1. tetragonal SnCaS2F [P4/nmm], p-type carriers: r²SCAN + SOC (remark: The undoped crystal's own electrons and holes change the coefficient by 10 μV/K or more up to 10²⁰ per cm³ at 300 K, up to 10²¹ at 600 K and up to 10²¹ at 900 K, and the second set's often at heavier doping and lower temperature too. Those values, of which some even have their sign reversed, hang on the overlap, and on giving electrons and holes the same relaxation time. r2SCAN can close a real gap) Seebeck coefficient α for a doping density of 1e+18/cm³ at 600 K -6 uV/K, Seebeck coefficient α for a doping density of 1e+19/cm³ at 600 K -6 uV/K, Seebeck coefficient α for a doping density of 1e+20/cm³ at 600 K -6 uV/K, Seebeck coefficient α for a doping density of 1e+21/cm³ at 600 K -8 uV/K
2. hexagonal SnCuDy [P6_3/mmc], electrons as charge carriers: hybrid DFT (HSE06) Seebeck coefficient α for a doping density of 1e+18/cm³ at 600 K -7 uV/K, Seebeck coefficient α for a doping density of 1e+19/cm³ at 600 K -7 uV/K, Seebeck coefficient α for a doping density of 1e+20/cm³ at 600 K -7 uV/K, Seebeck coefficient α for a doping density of 1e+21/cm³ at 600 K -6 uV/K
3. tetragonal Cu2S [P4_32_12], electrons as charge carriers: HSE06 + SOC Seebeck coefficient α for a doping density of 1e+18/cm³ at 600 K -445 uV/K, Seebeck coefficient α for a doping density of 1e+19/cm³ at 600 K -257 uV/K, Seebeck coefficient α for a doping density of 1e+20/cm³ at 600 K -122 uV/K, Seebeck coefficient α for a doping density of 1e+21/cm³ at 600 K -74 uV/K
4. trigonal K2GeF6, p-type carriers: HSE06 + SOC (remark: The holes are so heavy that they may hop rather than move in bands, which the calculation assumes) Seebeck coefficient α for a doping density of 1e+18/cm³ at 600 K 920 uV/K, Seebeck coefficient α for a doping density of 1e+19/cm³ at 600 K 722 uV/K, Seebeck coefficient α for a doping density of 1e+20/cm³ at 600 K 524 uV/K, Seebeck coefficient α for a doping density of 1e+21/cm³ at 600 K 324 uV/K
5. cubic ScF3, electrons as charge carriers: HSE06 + SOC Seebeck coefficient α for a doping density of 1e+18/cm³ at 600 K -810 uV/K, Seebeck coefficient α for a doping density of 1e+19/cm³ at 600 K -611 uV/K, Seebeck coefficient α for a doping density of 1e+20/cm³ at 600 K -413 uV/K, Seebeck coefficient α for a doping density of 1e+21/cm³ at 600 K -217 uV/K
6. tetragonal Ga4Sb3As [I-42m], electrons as charge carriers: r²SCAN + SOC (remark: The undoped crystal's own electrons and holes change the coefficient by 10 μV/K or more up to 10¹⁸ per cm³ at 600 K and up to 10¹⁹ at 900 K, and the second set's often at heavier doping and lower temperature too. Those values hang on the gap, and on giving electrons and holes the same relaxation time. r2SCAN usually makes a gap too narrow. HSE06 gives these bands a gap of 0.73 eV) Seebeck coefficient α for a doping density of 1e+18/cm³ at 600 K -349 uV/K, Seebeck coefficient α for a doping density of 1e+19/cm³ at 600 K -220 uV/K, Seebeck coefficient α for a doping density of 1e+20/cm³ at 600 K -104 uV/K
7. monoclinic PbTiP2O8 [C2/c], p-type carriers: HSE06 + SOC Seebeck coefficient α for a doping density of 1e+18/cm³ at 600 K 778 uV/K, Seebeck coefficient α for a doping density of 1e+19/cm³ at 600 K 580 uV/K, Seebeck coefficient α for a doping density of 1e+20/cm³ at 600 K 381 uV/K, Seebeck coefficient α for a doping density of 1e+21/cm³ at 600 K 177 uV/K
8. monoclinic Sb2Te3 [C2/m], electrons as charge carriers: r²SCAN + SOC (remark: The undoped crystal's own electrons and holes change the coefficient by 10 μV/K or more up to 10¹⁹ per cm³ at 600 K and up to 10²⁰ at 900 K, and the second set's often at heavier doping and lower temperature too. Those values hang on the gap, and on giving electrons and holes the same relaxation time. r2SCAN usually makes a gap too narrow. HSE06 gives these bands a gap of 0.38 eV) Seebeck coefficient α for a doping density of 1e+18/cm³ at 600 K -98 uV/K, Seebeck coefficient α for a doping density of 1e+19/cm³ at 600 K -265 uV/K, Seebeck coefficient α for a doping density of 1e+20/cm³ at 600 K -137 uV/K, Seebeck coefficient α for a doping density of 1e+21/cm³ at 600 K -46 uV/K